Calculated properties

Crystal	Space group	Theory	Average volume of calcium atoms by Bader partitioning [Å³]	Average volume of nickel atoms by Bader partitioning [Å³]	Average volume of silver atoms by Bader partitioning [Å³]
monoclinic Ca₃NiAg	No. 11	r²SCAN	17.5	30.2	51.8